Simulation summary

monoclinic ordered Cs<sub>0.75</sub>Rb<sub>0.25</sub>Te (Pm) by PET-OMAD-S (machine-learned potential) -> shear modulus (Hill average) 8.66 GPa, Young's modulus (Hill average) 21.33 GPa, highest zone-centre vibration of the computed cell 167.3 cm⁻¹, energy of mixing from CsTe and RbTe in the Pbam structure 3.505 meV/atom, Poisson's ratio (Hill average) 0.232, longitudinal speed of sound in a polycrystal 2.231 km/s
cubic Ba<sub>2</sub>ZrPtO<sub>6</sub> (Fm-3m) by DFT (PBEsol) -> shear modulus (Hill average) 94.26 GPa, Young's modulus (Hill average) 240.0 GPa, elastic constant C11 348.2 GPa, elastic constant C12 90.10 GPa, elastic constant C44 76.23 GPa
triclinic Mg<sub>2</sub>Ag<sub>2</sub>Ga<sub>2</sub>SeS<sub>5</sub> (P1) by PET-OMat-S (machine-learned potential) -> shear modulus (Hill average) 18.82 GPa, Young's modulus (Hill average) 50.62 GPa, highest zone-centre vibration of the computed cell 371.3 cm⁻¹, energy of mixing from MgAgGaSe3 and MgAgGaS3 in the Cm structure -5.049 meV/atom, Poisson's ratio (Hill average) 0.345, longitudinal speed of sound in a polycrystal 4.541 km/s
trigonal BaPbWO<sub>6</sub> (P312) by DFT (PBEsol) -> shear modulus (Hill average) 26.94 GPa, Young's modulus (Hill average) 72.40 GPa, elastic constant C11 164.7 GPa, elastic constant C12 102.5 GPa, elastic constant C13 44.35 GPa
tetragonal TiCoIrSn (I-4m2) by DFT (PBEsol) -> shear modulus (Hill average) 79.82 GPa, Young's modulus (Hill average) 212.9 GPa, elastic constant C11 272.3 GPa, elastic constant C12 184.1 GPa, elastic constant C13 169.7 GPa, elastic constant C33 331.7 GPa
tetragonal Y<sub>3</sub>Ir<sub>2</sub>Pd (P4/mmm) by MACE-MPA-0 (machine-learned potential) -> shear modulus (Hill average) 34.12 GPa, Young's modulus (Hill average) 92.90 GPa, elastic constant C11 145.9 GPa, elastic constant C12 98.79 GPa, elastic constant C13 92.87 GPa, elastic constant C33 145.9 GPa
MoPdNi4 (F-43m) by PET-OMat-S (machine-learned potential) -> shear modulus (Hill average) 104.9 GPa, Young's modulus (Hill average) 270.9 GPa, elastic constant C11 333.9 GPa, elastic constant C12 157.1 GPa, elastic constant C44 117.6 GPa, Poisson's ratio (Hill average) 0.291
BaSrZn2Si2 (P-3m1) by HSE12 -> shear modulus (Hill average) 40.71 GPa, Young's modulus (Hill average) 96.09 GPa, elastic constant C11 123.8 GPa, elastic constant C12 18.99 GPa, elastic constant C13 25.28 GPa, elastic constant C33 74.08 GPa
Cd2Mg3S2Te3 (R3m) by PET-OMAD-S+D3(BJ) (machine-learned potential) -> shear modulus (Hill average) 12.09 GPa, Young's modulus (Hill average) 33.38 GPa, elastic constant C11 66.93 GPa, elastic constant C12 37.84 GPa, elastic constant C13 33.74 GPa, elastic constant C33 76.94 GPa
monoclinic Tl<sub>3</sub>In<sub>2</sub>Cl<sub>2</sub>Br<sub>3</sub> (Cm) by DFT (PBEsol) -> shear modulus (Hill average) 6.72 GPa, Young's modulus (Hill average) 18.26 GPa, highest zone-centre vibration of the computed cell 127.3 cm⁻¹, Poisson's ratio (Hill average) 0.359, longitudinal speed of sound in a polycrystal 2.306 km/s, transverse speed of sound in a polycrystal 1.082 km/s
Si3GeS4Se4 (P1) by rVV10 -> shear modulus (Hill average) 8.24 GPa, Young's modulus (Hill average) 21.43 GPa, highest zone-centre vibration of the computed cell 543.4 cm⁻¹, energy of mixing from SiSSe and GeSSe in the P21/c structure 0.664 meV/atom, Poisson's ratio (Hill average) 0.301
TiCuAl6 (P4/mmm) by EAM (force field) -> shear modulus (Hill average) 31.54 GPa, Young's modulus (Hill average) 83.46 GPa, elastic constant C11 110.8 GPa, elastic constant C12 64.12 GPa, elastic constant C13 63.49 GPa, elastic constant C33 104.1 GPa
trigonal Rb<sub>2</sub>YScS<sub>4</sub> (P-3m1) by PET-MAD-S 1.6 (machine-learned potential) -> shear modulus (Hill average) 27.90 GPa, Young's modulus (Hill average) 70.10 GPa, elastic constant C11 87.33 GPa, elastic constant C12 31.54 GPa, elastic constant C13 24.98 GPa, elastic constant C33 93.64 GPa
hexagonal Ni<sub>6</sub>InSb (P-6m2) by PET-OMat-S (machine-learned potential) -> shear modulus (Hill average) 55.32 GPa, Young's modulus (Hill average) 148.5 GPa, elastic constant C11 234.9 GPa, elastic constant C12 121.2 GPa, elastic constant C13 104.6 GPa, elastic constant C33 282.7 GPa
hexagonal MgHfAu<sub>2</sub>Si<sub>2</sub> (P-6m2) by MACE-MPA-0 (machine-learned potential) -> shear modulus (Hill average) 49.71 GPa, Young's modulus (Hill average) 129.2 GPa, elastic constant C11 193.6 GPa, elastic constant C12 93.13 GPa, elastic constant C13 72.61 GPa, elastic constant C33 130.5 GPa
monoclinic MgZn<sub>3</sub>Hg<sub>2</sub>S<sub>5</sub>Se (Cm) by PET-OMAD-S (machine-learned potential) -> shear modulus (Hill average) 21.78 GPa, Young's modulus (Hill average) 58.62 GPa, highest zone-centre vibration of the computed cell 351.5 cm⁻¹, energy of mixing from MgZn5S5Se and MgHg5S5Se in the Cm structure 10.28 meV/atom, Poisson's ratio (Hill average) 0.346, longitudinal speed of sound in a polycrystal 4.139 km/s